According to DFT-r2SCAN, Ba$_{2}$PdAu$_{6}$Si (#166) has a mean Bader atomic volume of barium of 27.6 Å³, a mean Bader atomic volume of palladium of 20.1 Å³, a mean Bader atomic volume of gold of 26.0 Å³ and a mean Bader atomic volume of silicon of 9.9 Å³. According to DFT-r2SCAN, Ba2Pt4Ge3As (P-4m2) has a DOS at the Fermi level of 0.49 per eV per atom.